crystal, case, functional, zero-point correction to the reaction energy (to the separated products) [eV]
otherwise hydrogen-terminated Si(001)-2×1 surface, "reaction Ga(C2H5)2* → GaH(C2H5)* + C2H4(g) (β-hydride elimination; the group's β H atom goes to the Ga atom that bore the alkyl) at the two atoms of one dimer (Si-Ga(C2H5)2 and Si-H), 2.36 nm² supercell", r2SCAN+rVV10, -0.19